Calculated properties

[DFT (r2SCAN)] Ge₇Mo₃SiTa [#6], Hf atom occupying a Mo lattice site (HfMo) (next to 9 Ge), substitution level 1/6: a-axis length = 6.395 Å, lattice parameter b = 3.462 Å, lattice constant c = 8.724 Å, mean distance between the dopant and its 9 nearest neighbours = 2.755 Å, per-atom volume change ΔV/V_0 = 2.149 %
[DFT (r2SCAN)] Mo₂Ta₃ [#139], Mn atom occupying a Mo lattice site (MnMo), substitution level 1/10: a-axis length = 3.215 Å, lattice constant c = 16.16 Å, mean distance between the dopant and its 8 nearest neighbours = 2.735 Å, per-atom volume change ΔV/V_0 = -1.123 %
[DFT (r2SCAN)] Ag₃CrSe₄ [#215], Hg atom occupying an Ag lattice site (HgAg), substitution level 1/12: a-axis length = 6.232 Å, mean distance between the dopant and its 4 nearest neighbours = 2.657 Å, per-atom volume change ΔV/V_0 = 1.058 %
[DFT (r2SCAN)] PbTe₃ [#123]: a-axis length = 4.575 Å, lattice constant c = 6.440 Å, D_calc = 7.268 g/cm^3, average distance from each atom to its closest neighbor = 3.220 Å, average nearest-neighbor distance around Pb (CN = 6) = 3.230 Å
[DFT-PBEsol] CuIn5 [I4/mcm], Fe substituting for Cu, 1 in 4: a-axis length = 7.018 Å, lattice constant c = 10.95 Å, mean distance between the dopant and its 10 nearest neighbours = 2.825 Å, per-atom volume change ΔV/V_0 = -1.427 %
[DFT (r2SCAN)] LaSnZn [#194], Hf atom occupying a La lattice site (HfLa) (site 1 of 2), substitution level 1/12: a-axis length = 4.560 Å, lattice constant c = 17.11 Å, mean distance between the dopant and its 12 nearest neighbours = 3.414 Å, per-atom volume change ΔV/V_0 = -2.341 %
[DFT (r2SCAN)] Br₂I₄PtRb₂ [#139], Cl atom occupying a Br lattice site (ClBr), substitution level 1/8: a-axis length = 7.933 Å, lattice constant c = 10.91 Å, average distance from the dopant atom to the nearest neighboring atom = 2.362 Å, per-atom volume change ΔV/V_0 = -0.400 %
[DFT (r2SCAN)] MnAl12 [Im-3], Ga substituting for Al, 1 in 24: a-axis length = 7.418 Å, mean distance between the dopant and its 11 nearest neighbours = 2.771 Å, per-atom volume change ΔV/V_0 = -0.035 %
[DFT (r2SCAN)] LaPdRuSi₂ [#119]: a-axis length = 4.143 Å, lattice constant c = 10.41 Å, D_calc = 7.480 g/cm^3, average distance from each atom to its closest neighbor = 2.588 Å, smallest interatomic separation = 2.430 Å
[DFT (r2SCAN)] AuC₂Ti₄Zn [#187], Al atom occupying a Zn lattice site (AlZn), substitution level 1/4: a-axis length = 3.054 Å, lattice constant c = 13.66 Å, mean distance between the dopant and its 12 nearest neighbours = 2.967 Å, per-atom volume change ΔV/V_0 = 0.290 %
[DFT (r2SCAN)] Al₃Ni₂Ru [#164], Si atom occupying an Al lattice site (SiAl) (next to 6 Ni and 2 Ru), substitution level 1/18: a-axis length = 4.100 Å, lattice constant c = 5.044 Å, mean distance between the dopant and its 8 nearest neighbours = 2.460 Å, per-atom volume change ΔV/V_0 = -0.439 %
[DFT (r2SCAN)] Ga₃Pd₂RhSc₃ [#189]: a-axis length = 7.333 Å, lattice constant c = 3.277 Å, D_calc = 7.179 g/cm^3, average distance from each atom to its closest neighbor = 2.688 Å, smallest interatomic separation = 2.608 Å
[r²SCAN+rVV10] hafnium triselenide [#11], Si atom occupying a Se lattice site (SiSe) (site 1 of 3), x_Si = 4.17%: a-axis length = 5.329 Å, lattice parameter b = 3.714 Å, lattice constant c = 9.482 Å, average distance from the dopant atom to the nearest neighboring atom = 2.233 Å, per-atom volume change ΔV/V_0 = -1.649 %
[DFT (r2SCAN)] Co₂Fe₃Pt₄ [#12]: a-axis length = 8.412 Å, lattice parameter b = 3.834 Å, lattice constant c = 7.943 Å, D_calc = 14.57 g/cm^3, average distance from each atom to its closest neighbor = 2.599 Å, β (conventional cell) = 108.5 deg
[DFT (r2SCAN)] Ag₂Ca₃Ga [#123], La atom occupying a Ca lattice site (LaCa) (next to 8 Ag), x_La = 3.7%: a-axis length = 3.632 Å, lattice constant c = 11.33 Å, mean distance between the dopant and its 8 nearest neighbours = 3.212 Å, per-atom volume change ΔV/V_0 = 0.543 %
[DFT (r2SCAN)] Ga4P2AsSb [Pm], Si substituting for As, 1 in 4: a-axis length = 6.921 Å, lattice parameter b = 3.986 Å, lattice constant c = 7.000 Å, mean distance between the dopant and its 4 nearest neighbours = 2.386 Å, per-atom volume change ΔV/V_0 = -0.481 %
[DFT (r2SCAN)] BaIn₂Y [#123]: a-axis length = 3.982 Å, lattice constant c = 8.071 Å
[hybrid DFT (HSE06)] Pb4SSe2Te [R3m]: a-axis length = 4.387 Å, lattice constant c = 43.00 Å, D_calc = 7.970 g/cm^3, average distance from each atom to its closest neighbor = 3.074 Å, smallest interatomic separation = 3.015 Å
[DFT (r2SCAN)] MnSb4Se7 [C2/m] (remark: not the ground state): a-axis length = 13.38 Å, lattice parameter b = 4.031 Å, lattice constant c = 12.73 Å
[DFT (r2SCAN)] thorium(IV) nitride [#166], La atom occupying a Th lattice site (LaTh) (4-fold site), substitution level 1/21: a-axis length = 3.869 Å, lattice constant c = 27.56 Å, mean distance between the dopant and its 4 nearest neighbours = 2.423 Å, per-atom volume change ΔV/V_0 = 0.104 %
[r²SCAN+D3(BJ)] Hf₂Pt₂Se₅Te₃ [#6], Sb atom occupying a Se lattice site (SbSe) (site 3 of 5), substitution level 1/10: a-axis length = 6.304 Å, lattice parameter b = 3.789 Å, lattice constant c = 12.53 Å, mean distance between the dopant and its 3 nearest neighbours = 2.846 Å, per-atom volume change ΔV/V_0 = -0.645 %
[DFT (r2SCAN)] In2Al4N3P3 [Cm]: a-axis length = 18.59 Å, lattice parameter b = 3.521 Å, lattice constant c = 6.072 Å, β (conventional cell) = 90.21 deg
[DFT (r2SCAN)] CaN₄Zr₃ [#194], Ti atom occupying a Zr lattice site (TiZr) (site 2 of 2), substitution level 1/18: a-axis length = 3.256 Å, lattice constant c = 21.82 Å, mean distance between the dopant and its 6 nearest neighbours = 2.195 Å, per-atom volume change ΔV/V_0 = -0.860 %
[DFT (r2SCAN)] chalcopyrite CuGaSe2 [I-42d], Nb substituting for Ga, 1 in 10: a-axis length = 5.613 Å, lattice constant c = 11.17 Å, mean distance between the dopant and its 4 nearest neighbours = 2.532 Å, per-atom volume change ΔV/V_0 = 0.836 %